Calculated properties

r²SCAN gives C segregant at the N-terminated Rh(111)/WC-type TaN(0001) coincidence interface (A = 1.00 nm² per solute, coincidence lattice of 16:13 surface meshes, azimuthal rotation 13.9°, TaN strained by 1.5% and 1.5%) (remark: not checked against measurements; an idealized interface, with no sites tried inside the TaN; the host has moments that may be an artifact; the fracture surfaces are metastable) an energy to move a solute from an interstitial site in bulk Rh to the Rh fracture surface (negative if bound) of -0.79 eV.
r²SCAN predicts that B segregated at the Σ3 (112)[1-10] symmetric tilt grain boundary in fcc Rh (1 solute atom per 0.71 nm²) (remark: not checked against measurements) has a segregation energy of the interstitial solute to the free surface, referenced to an interstitial site in bulk Rh, most favourable site on either fracture surface (negative favours segregation) of -0.96 eV.
r²SCAN gives B at the coincidence interface of Rh(111) with Si-terminated 3C-SiC(111) (one solute atom per 0.75 nm², matched at 4:3 surface cells, rotated by 30°, SiC strained by 0.7% and 0.7%) (remark: not checked against measurements; an idealized interface, with no sites tried inside the SiC; a lower, rearranged form isn't counted; the conductor would break within itself first) an energy to move a solute from an interstitial site in bulk Rh to the Rh fracture surface (negative if bound) of -0.32 eV.